Calculations on the pre-reaction complex of the gas-phase protolysis NbF$_{5}$ + HN(CH$_{3}$)$_{2}$ → Nb(N(CH$_{3}$)$_{2}$)F$_{4}$ + HF (singlet) with ωB97X-D3(BJ) yield a H-F distance (bond that the reaction forms) of 2.51 Å and a H-F Mayer bond order (bond that the reaction forms) of 0.00.
Calculations on the first-order saddle point along the gas-phase silylation pathway from TaF$_{5}$ + SiH$_{2}$Cl$_{2}$ to Ta(SiHCl$_{2}$)F$_{4}$ + HF (singlet path) with ωB97X-D3(BJ) yield a H-F distance (forming bond) of 1.06 Å and a H-F Mayer bond order (forming bond) of 0.60.